First-principles data

When InAsO3 (space group Pnma) is calculated with r²SCAN, the mean atomic volume is 12.5 Å³/atom. We ran r²SCAN on NdTa2O6F (space group #74) and found that its enthalpy of formation is -3.40 eV per atom. We ran r²SCAN on the (102) surface of ZnBe3Te4 (space group I-42m) and found that its E_surf is 0.40 J/m^2. We ran r²SCAN on the (131) surface of Sc2TeSe2 (space group #12) and found that its E_surf is 0.41 J/m^2. We ran r²SCAN on Rh2Pb3 (space group #167) and found that its crystal density is 11.56 g/cm³, its energy above the convex hull of competing phases is 32 meV per atom, its cohesive energy Ec is 3.97 eV per atom and its Fermi-level density of states is 0.61 per eV per atom. We ran r²SCAN on barium hexaboride (space group #221) and found that its enthalpy of formation is -0.50 eV per atom. Measurements on it find a formation enthalpy of -79.6 kcal/mol, or -0.493 eV/atom (298 K). We ran r2SCAN+rVV10 on Mg2ZnTe3 (space group #9) and found that its magnetization M is 0.00 μB per atom. We ran r²SCAN on Fe2NiB (space group #82) and found that its site magnetic moment (max.) is 2.70 μ_B, its magnetisation μ0M is 1.68 T, its magnitude of the spin polarisation of the Fermi-level density of states is 53 % and its min(E_non-FM) − EFM is 78 meV per magnetic atom. We ran mBJ on cubic silver molybdate and found that its calculated difference between the lowest direct gap and the fundamental band gap in mBJ is 0.00 eV. We ran HSE on Ga2Si2O7 (space group C2/c) and found that its calculated band gap is 5.94 eV. We ran r2SCAN+rVV10 on the (111) surface of FeIr5 (space group Cmmm) and found that its E_surf is 3.24 J/m^2. We ran r²SCAN on Ti5NbC3 (space group C2/m) and found that its crystal density is 5.10 g/cm³, its energy above the convex hull of competing phases is 42 meV per atom, its cohesive energy Ec is 6.57 eV per atom and its Fermi-level density of states is 0.56 per eV per atom. We ran r²SCAN on Ti5NbC5 (space group #8) and found that its incompressibility is 220 GPa. When MgSc2O4 (space group #227) is calculated with AFQMC on cohesion (against r2SCAN), the change in cohesive energy on going from DFT to auxiliary-field QMC is -0.04 eV per atom. When cubic zirconium oxysulfide is calculated with r²SCAN, the modulus of rigidity (G) is 58 GPa and the Young's modulus is 154 GPa. We ran AFQMC on cohesion (with the RPA's size correction) on ordered MgSnAs0.5P1.5 (space group #5) and found that its AFQMC cohesive energy is 3.35 eV per atom and its relative correlation contribution to the cohesive energy is 47 %.